r2SCAN meta-GGA predicts that the (101) surface of Co4PdAl5 (P4/mmm) (8.3 Å film) has a surface energy of 2.4 J/m^2. DFT (PBEsol) gives monoclinic calcium gallium silicide Ca8Ga2Si (100) (#12) (8.5 Å slab) a surface energy of 0.8 J/m^2. r²SCAN+SOC predicts that tetragonal strontium zinc germanide SrZn2Ge2 (100) (#129) (8.7 Å slab) has a surface energy of 0.8 J/m^2. r²SCAN+SOC gives the (11-20) surface of Sc4Ag2ZnGa (R-3m) (11.8 Å film) (remark: doubtful: it includes the strain energy of another functional's geometry) a surface energy of 1.3 J/m^2. r²SCAN+D3(BJ) gives orthorhombic YB2C (100) (#55) (10.0 Å slab) a surface energy of 2.8 J/m^2. TM gives a (110)-oriented surface of monoclinic barium bismuth oxyborate (BaBiBO4) (#12) (9.5 Å slab) (remark: doubtful: it includes the strain energy of another functional's geometry) a surface energy of 0.8 J/m^2. r2SCAN meta-GGA gives the (101) surface of CoNi5 (P4/mmm) (7.1 Å film) a surface energy of 2.5 J/m^2. rev-vdW-DF2 gives tetragonal calcium platinum gallium silicide CaPt2GaSi (100) (#129) (6.2 Å slab) (remark: doubtful: it includes the strain energy of another functional's geometry) a surface energy of 1.2 J/m^2. HSE06 hybrid DFT gives the (010) surface of La3Ga3Ge (Imm2) (4.4 Å film) (remark: doubtful: it includes the strain energy of another functional's geometry) a surface energy of 1.2 J/m^2. WC predicts that tetragonal strontium gallium nitride SrGaN (100) (#129) (5.7 Å slab) (remark: doubtful: it includes the strain energy of another functional's geometry) has a surface energy of 1.1 J/m^2. DFT-LDA gives the (100) surface of Ag3In (I4/mmm) (8.3 Å film) (remark: doubtful: it includes the strain energy of another functional's geometry) a surface energy of 1.2 J/m^2. HISS predicts that a (001)-oriented surface of monoclinic Sc2Zr3Ni2 intermetallic (#12) (15.0 Å slab) (remark: doubtful: it includes the strain energy of another functional's geometry) has a surface energy of 1.8 J/m^2. WC predicts that a (010)-oriented surface of orthorhombic SrLa5Ag6 intermetallic (#65) (8.0 Å slab) (remark: doubtful: it includes the strain energy of another functional's geometry) has a surface energy of 1.0 J/m^2. PET-OMAD-S (machine-learned potential) gives orthorhombic niobium copper silicide Nb2CuSi2 (100) (#71) (5.5 Å slab) a surface energy of 2.5 J/m^2. MS-B86bl gives tetragonal scandium indium nitride Sc2InN3 (100) (#129) (9.6 Å slab) (remark: doubtful: it includes the strain energy of another functional's geometry) a surface energy of 2.2 J/m^2. HSE06 hybrid DFT gives the (0001) surface of La2Pd6B (R-3m) (20.5 Å film) (remark: doubtful: it includes the strain energy of another functional's geometry) a surface energy of 0.9 J/m^2.